Simulation summary

When tetragonal SnAg2MgS4 (P-42m, No. 111) (-2% biaxial strain in the (001) plane) is calculated with HSE06, the lowest optical phonon at the zone centre (negative if imaginary) is 35.70 cm⁻¹.
When trigonal Sn2LaGe2 (P-3m1, No. 164) is calculated with MACE-MPA-0 (machine-learned potential), the volume is 27.0 Å³/atom.